Computed values

hydroxylated α-cristobalite SiO2(101) (single silanols, 4.9 OH/nm²), Cl atom (in Cl3HfMgO; bonded to Hf) of the adsorbed product of the step Mg-O-H* + HfCl4 → Mg-O-HfCl3* + HCl (earlier: MgCp2 binds at O-H and loses Cp as CpH, then H2O replaces the grafted group's Cp with OH, releasing CpH), coverage 0.61 per nm² by r2SCAN+rVV10 (remark: the product may have lower forms) -> bond length Cl-Hf 2.33 Å, height above the adsorbate-free surface's top heavy atom 5.0 Å